Simulation summary

KAg₃Ru₂(SO₄)₆ (011) surface (#2) by DFT-r2SCAN (remark: may be polar) → surface energy σ 0.3 J/m2
AcCu3 (Pnma), (101) surface by r2SCAN+rVV10 → surface energy σ 1.1 J/m2
NaGaO₂ (010) surface (#33) by DFT-r2SCAN → surface energy σ 1.2 J/m2
Rh₂Si₃Te₃ (110) surface (#7) by r2SCAN+rVV10 → surface energy σ 0.9 J/m2
BeGeN2 (Pna21), (100) surface by DFT-r2SCAN → surface energy σ 2.2 J/m2
V2TeO7 (P212121), (001) surface by DFT-r2SCAN → surface energy σ 0.3 J/m2
Ni₃CuAl₄ (211) surface (#229), non-spin-polarized by DFT-r2SCAN → surface energy σ 1.9 J/m2
Li₁₂Nb₂Sb₂O₁₅(O₂) (#8), (20-1) facet by DFT-r2SCAN → surface energy σ 0.8 J/m2
Ti₂Ir₂PtZn (310) surface (#12) by DFT-r2SCAN → surface energy σ 2.0 J/m2
wurtzite-derived beta-CuGaO₂ (011) surface by r2SCAN+rVV10 (remark: may be polar) → surface energy σ 1.2 J/m2
Zr₃₁N₃₂ (100) surface (#221) by DFT-r2SCAN → surface energy σ 1.5 J/m2
Ca₃AlN₃ (001) surface (#14) by r2SCAN+rVV10 → surface energy σ 1.2 J/m2
Sr₄Zr₄O₁₁ (010) surface (#6) by DFT-r2SCAN → surface energy σ 1.0 J/m2
MgAuGa (P-62m), (30-32) surface by DFT-r2SCAN → surface energy σ 0.9 J/m2
La₄YON₄ (101) surface (#12) by DFT-PBEsol → surface energy σ 0.8 J/m2
Bi₂Ti₂O₇ (101) surface (#92) by DFT-r2SCAN → surface energy σ 0.8 J/m2